DFT results

compound  symmetry  system  method  work function [eV]
LuZrAu4  C2/m, #12  (100)-oriented surface, 17.8 Å thick layer  DFT (r2SCAN)  4.84
Ti3Ta3Ru4Cu2  P-3m1  (10-10) surface, 7.6 Å film  DFT (r2SCAN)  3.96
Na2PtO2  Immm  (010) surface, 9.3 Å film  rVV10  3.17
Li5In4  P-3m1, #164  (11-20)-oriented surface, 7.1 Å thick layer  DFT (r2SCAN)  3.99